First-principles data

At the PBE level, BaYSiH in P-6m2 shows a volume of 25.2 Å³/atom.
At the PET-OMat-S (machine-learned potential) level, CaZrCo4Si4 in C2/m shows a lowest optical phonon at the zone centre (negative if imaginary) of 132.8 cm⁻¹.
At the PBE level, Rb4CrPtF12 in R-3m shows a formation energy of -2.46 eV/atom.
At the PBE level, CSi2 in C2/m (-2.4% biaxial strain in the (100) plane) shows a density of states at the Fermi level of 0.210 states/eV per atom, an energy relative to the unstrained cell of 12.31 meV/atom and a mean in-plane stress, positive in tension of -5.920 GPa.